SrTaO₂ [C2/m] | r2SCAN | mean distance from the Sr site to its 6 nearest neighbours: 2.550 Å